Crystal  Space group  Case  Theory  Remark  Result
Sc8Fe3RuPd4  I4/mmm  -  TM  doubtful  density of states within about 0.4 eV of the Fermi level 0.407 states/eV per atom
VSnPtS6  Cm  -  N12  -  density of states within about 0.2 eV of the Fermi level 0.463 states/eV per atom; spin polarisation near the Fermi level 84.85 %; largest spin moment on one atom 1.084 μB
NbN  I41md  (110) surface, 4.1 Å film  DFT (PBEsol)  -  surface energy 2.96 J/m2
Ni5As2  Ibam, #72  (010) slab, 11.2 Å film  DFT-LDA  doubtful: it includes the strain energy of another functional's geometry  surface energy 2.06 J/m2
Pd4PtMg  Cmmm, #65  neutral boron interstitial, 36-atom cell  r2SCAN meta-GGA  -  largest shift of a host atom 0.098 Å
Ce2N2Se  P-3m1, #164  (11-20) slab, 3.9 Å film  DFT (PBEsol)  -  ionization potential 4.38 eV
MoVAs4  Cm, #8  -  r2SCAN meta-GGA  -  formation energy -0.36 eV/atom
CuCsAs  C2/m, #12  -  r2SCAN meta-GGA  -  density of states within about 0.2 eV of the Fermi level 0.622 states/eV per atom
Pt3CoSe8  R-3m, #166  -  SG4  -  density of states within about 0.4 eV of the Fermi level 0.408 states/eV per atom
Sc4PtAu3  Pmmm  neutral Au-on-Sc antisite (next to 8 Au), 32-atom cell, from the pure elements  r2SCAN meta-GGA  -  formation energy 0.51 eV
scheelite strontium tungsten oxide  -  iridium atom occupying a tungsten lattice site, 1 in 4  DFT-LDA  -  calculated widest gap near the Fermi level 1.683 eV; calculated gap between filled and empty levels 0.105 eV
HfWSi  Pnma  neutral Si vacancy, 24-atom cell, from the pure elements  r²SCAN+SOC  doubtful: it includes the strain energy of another functional's geometry  formation energy 3.91 eV
Sr3SSe2  Immm, #71  (010) slab, 9.2 Å film  DFT (PBEsol)  -  electron affinity 2.29 eV
Nb2Ru  -  (001) film, about 10 Å thick  DFT (PBEsol)  -  lattice constant a 3.186 Å; mean distance to the nearest neighbour 2.680 Å; height between the outermost atoms 7.679 Å
HfAgZn14  Amm2  neutral Ag-on-Zn antisite (next to 12 Zn), 32-atom cell, from the pure elements  PET-OMAD-S (machine-learned potential)  -  formation energy -0.19 eV
clinopyroxene MgGeO3  C2/c  B substituting for Ge, 1 in 8  r²SCAN+D3(BJ)  -  net spin moment of the cell 1 μB; largest spin moment on one atom 0.617 μB
AgCuNa4Cs2O4  Cmmm, #65  -  MACE-MPA-0+D3(BJ) (machine-learned potential)  -  transverse speed of sound in a polycrystal 1.240 km/s; elastic Debye temperature 159.1 K
WMoSTe3  Cm  -  MS-PBEl  -  calculated widest gap near the Fermi level 0.388 eV; calculated gap between filled and empty levels 0.388 eV
Pb7Se4Te3  Immm  neutral Te vacancy (site 1 of 2), 28-atom cell  HSE06 hybrid DFT  -  calculated widest gap near the Fermi level 0.218 eV; calculated gap between filled and empty levels 0.218 eV
RuNbGe  P-6m2, #187  (11-20) slab, 6.4 Å film  r²SCAN+D3(BJ)+SOC  -  density of states within about 0.2 eV of the Fermi level 0.888 states/eV per atom
CdZnPtPd3  I4/mmm, #139  -  WC  doubtful: it includes the strain energy of another functional's geometry  formation energy -0.33 eV/atom
RhSc3  Pnma, #62  titanium atom occupying a scandium lattice site (12-fold site), 1 in 24  DFT (PBEsol)  -  substitution energy 0.53 eV
Mn2LaB2  Fmmm, #69  -  DFT (PBEsol)  -  magnetic moment 0.58 μB/atom
YCuS2  P3m1  (11-20) surface, 3.9 Å film  HSE06 hybrid DFT  -  calculated band gap 3.15 eV